Calculated properties

Within DFT-PBE, WMoSb₂ in P6̄m2 (biaxially strained by +0.8% in the (101̄0) plane) is found to have a volume of 20 Å³ per atom.